First-principles data

## gaseous C2H5Cl, name: chloroethane
B2GP-PLYP-D3(BJ)//ωB97X-D3(BJ) results
remark: not checked against measurements
adiabatic electron affinity EA_ad (anion fragments into a weakly bound complex): 0.21 eV